DFT results

N on B's site in Ca3BN3 in P4/mmm (in the growth that favours it most) was studied in r2SCAN with HSE06 band edges (remark: further charges may be stable), where its formation energy for E_F in the middle of the band gap equals 1.73 eV.

The ruthenium interstitial in monoclinic arsenic selenide was studied in DD-RSH-CAM, where its zero-phonon line energy E_ZPL for capture of an electron by the defect with charge +2 equals 1.21 eV, its Franck-Condon shift d_FC for capture of an electron by a center of charge +2 equals 0.23 eV, its average vibrational quantum for electron capture by a centre of charge +2 equals 12 meV, its lower limit on the Huang–Rhys factor for electron capture by a center of charge +2 equals 19.3, its classical ΔE_b for nonradiative electron capture at charge +2 equals 1.04 eV and its vertical emission energy for radiative electron capture by the +2 state equals 0.98 eV.

Within r2SCAN+rVV10, the (001) surface of C9H10AgNO2 in P21, monoclinic (top layer H, then H (out of CH), C (out of CH), H, C, C and CH) is found to have an outward relaxation of surface H atoms relative to the slab center of -0.35 Å.

Within r2SCAN, a neutral zinc vacancy in BaFPZn in P4/nmm, tetragonal (zinc chemical potential at its upper limit) is found to have an energy of formation with atoms fixed at their unrelaxed positions of 2.56 eV and a total magnetic moment change ΔM of 0.0 μ_B.

Within r2SCAN, the (101) surface of Ta-Mo-Mn compound Ta6Mo5Mn in Immm, orthorhombic (top layer MoMn, then 2 Ta and, on the other side, top layer 2 Ta, then 2 Mo, 2 Ta and 2 Mo) is found to have an averaged surface energy E_surf of 3.05 J/m^2 and a directionally averaged mean tensile surface stress f of 2.7 N/m.

Magnesium on the scandium site in scandium tungstate in Pbcn, orthorhombic (in the growth limit that most favours this defect) was studied in r2SCAN with HSE06 band edges, where its formation energy E_f of the defect with charge +1 for a Fermi level at the top of the valence band equals 2.08 eV, its formation energy E_f of the defect with charge 0 for a Fermi level at the top of the valence band equals 2.42 eV and its formation energy E_f of the defect with charge -1 for a Fermi level at the top of the valence band equals 3.74 eV.

An arsenic vacancy in ordered GaSb0.125As0.875 in F-43m, cubic (Wyckoff site 24g, x = 0.0, y = 0.25, z = 0.25) was studied in r2SCAN with HSE06 band edges (remark: further charges may be stable), where its ε(+/0) − E_v equals 0.91 eV and its E_c − ε(+/0) equals 0.01 eV.

F on O's site in o'-P2O5 in Pnma (site 4c at 0.14 0.25 0.66) was studied in r2SCAN+rVV10 with HSE06 band edges, where its full width at half maximum of the emission band at 300 K for hole capture at charge -1 equals 0.97 eV.

Within r2SCAN with HSE06 band edges, Br on O's site in Y3O4Br in Cmcm (site 4c at 0 0.57 0.25, in the growth that favours it most) (remark: further charges may be stable) is found to have a formation energy E_f of the defect with charge +1 for a Fermi level at the top of the valence band of -2.94 eV, a formation energy E_f of the defect with charge 0 for a Fermi level at the top of the valence band of 1.88 eV and a formation energy E_f of the defect with charge -1 for a Fermi level at the top of the valence band of 7.20 eV.

Zirconium on the neodymium site in potassium neodymium sulfide KNdS2 in R-3m, rhombohedral (in the growth limit that most favours this defect) was studied in r2SCAN+rVV10 with HSE06 band edges (remark: further charges may be stable), where its formation energy E_f of the defect with charge +1 for a Fermi level at the top of the valence band equals -2.20 eV, its formation energy E_f of the defect with charge 0 for a Fermi level at the top of the valence band equals 0.33 eV and its formation energy E_f of the defect with charge -1 for a Fermi level at the top of the valence band equals 3.68 eV.

Within r2SCAN+rVV10 with HSE06 band edges, a zinc vacancy in ordered Mg0.5Zn0.5Se in P-4m2, tetragonal is found to have an ε(-/2-) − E_v of 1.48 eV and an E_c − ε(-/2-) of 1.46 eV.

Within r2SCAN+rVV10 with HSE06 band edges, tin on the indium site in indium(III) selenide in Imm2, orthorhombic (remark: further charges may be stable) is found to have an unpaired electron count at charge +1 of 0.00 and an unpaired electron count at charge 0 of 1.

The (10-10) surface of Sc6RhTe2 in P-62m (ending in Sc over Te) was studied in r2SCAN, where its work function φ equals 3.17 eV.

Within HSE06, magnesium on the silicon site paired with the fluorine interstitial in alpha-quartz silica in P3221, trigonal (remark: Mg_Si–F_i can rearrange into a lower defect; F_i can rearrange into a lower defect) is found to have a binding energy E_b (Fermi level in the middle of the gap, positive = bound) of -0.50 eV.

Within r2SCAN with HSE06 band edges, the hydrogen interstitial in tetragonal perovskite strontium stannate is found to have an ε(+/0) − E_v of 3.46 eV and an E_c − ε(+/0) of 0.01 eV.

Within r2SCAN, the (10-14) surface of lithium hexafluoroantimonate in R-3, rhombohedral (top layer F, then F, from the bulk band edges) is found to have a valence band maximum below the vacuum level of 11.20 eV.

Se vacancy in Bi3InSe6 in R3m (site 3a at 0 0 0.41, in the growth that favours it most) was studied in r2SCAN+rVV10 with HSE06 band edges (remark: further charges may be stable), where its formation energy for E_F in the middle of the band gap equals 0.93 eV.

Within HSE06, a random alloy of Ba5Nb3.5Ta0.5O15 in P-3m1 is found to have a calculated E_gap with SO coupling of 4.15 eV, a calculated smallest direct gap of 4.20 eV, a calculated band-gap bowing of 0.25 eV and a SOC-corrected bandgap bowing parameter of 0.17 eV.

The (101) surface of gallium chromium tin oxide GaCrSnO6 in P42nm, tetragonal (top layer O, then Cr, from the bulk band edges) was studied in HSE06, where its valence band maximum below the vacuum level equals 7.98 eV.

The (10-1) surface of Ba2VSe4 in P21/m (ending in Ba over Se) was studied in r2SCAN+rVV10, where its local magnetic moment of the topmost V atoms equals 0.91 μ_B.

Within r2SCAN, the (11-1) surface of Ca4RhAg in C2/c (ending in Ca over Ca) is found to have a work function φ of 2.62 eV.

The (001) surface of CuFNbO3 in P-1, triclinic (top layer O, then O and Cu, from the bulk band edges) was studied in HSE06, where its valence band maximum below the vacuum level equals 7.80 eV.

N on O's site in La4SiO8 in Pnma (site 4c at 0.34 0.25 0.76) was studied in HSE06, where its ε(+/0) − E_v equals 0.67 eV, its E_c − ε(+/0) equals 5.03 eV, its ε(0/-) − E_v equals 1.80 eV and its E_c − ε(0/-) equals 3.90 eV.

Within HSE06, iron on the zinc site in chalcopyrite zinc germanium phosphide in I-42d, tetragonal is found to have an ε(0/-) − E_v of 1.38 eV and an E_c − ε(0/-) of 0.51 eV.

The (100) surface of AlGaO6Te in P42nm, tetragonal (top layer 3 O, then GaAlTe, from the bulk band edges) was studied in HSE06, where its valence band maximum below the vacuum level equals 9.62 eV.

A random alloy of CuGa0.733Rh0.267O2 in R-3m was studied in HSE06, where its calculated electronic band gap equals 2.70 eV.

The lanthanum self-interstitial in LaSb3Te6 in P21/m, monoclinic was studied in HSE06, where its ε(3+/+) − E_v equals 0.44 eV and its E_c − ε(3+/+) equals 0.39 eV.

Within r2SCAN, the (100) surface of SrSeO3 in Pnma (ending in O over Se) is found to have an outward relaxation of surface O atoms relative to the slab center of -0.19 Å.

Fluorine on the oxygen site in monoclinic yttria (4i site at (0.03, 0, 0.66)) was studied in r2SCAN with HSE06 band edges, where its full width at half maximum of the emission band at 300 K for hole capture at charge 0 equals 0.59 eV.

The (101) surface of Ni-Cu-Zn compound NiCu2Zn5 in I4/mmm, tetragonal (top layer Zn, then Zn and Cu and, on the other side, top layer Zn, then Cu, Zn and Ni) was studied in r2SCAN, where its averaged surface energy E_surf equals 1.50 J/m^2 and its directionally averaged mean tensile surface stress f equals 1.4 N/m.

The (001) surface of calcium platinum germanide CaPtGe2 in Cmcm, orthorhombic (top layer Ge, then CaPt2) was studied in r2SCAN, where its work function φ equals 4.19 eV.

The (101) surface of C14H8N2O6U in P-1, triclinic (top layer a half-occupied layer of O2H2, then 2 H) was studied in r2SCAN+rVV10, where its γ_surf equals 0.33 J/m^2.